Hf1 O8 Si2 Zr1 (space group I-4m2), substitutional boron on the silicon site (B_Si) (site 2 of 2), 25% B by RPBE -> total spin magnetic moment of the cell 1 μ_B, maximum atom-resolved spin moment 0.136 μ_B
RuPtAuCu (space group Pmm2), (110) surface, 9.0 Å film by PET-OMat-S (machine-learned potential) -> surface formation energy 1.4 J/m^2